Pt3CuSn6 in R-3m, #166 / DFT (PBEsol) / electronic density of states near the Fermi level (within about 0.2 eV): 0.340 states/eV per atom
KRhF6 in R-3, #148, biaxially strained by +2% in the (10-10) plane / r2SCAN meta-GGA / volume: 14.5 Å^3/atom
Fe2Al3Si in Fd-3m / DFT-LDA / calculated band-gap energy: 0.00 eV
Sc2Mo2BC2 in P1, #1 / HSE03 / calculated band-gap energy: 0.00 eV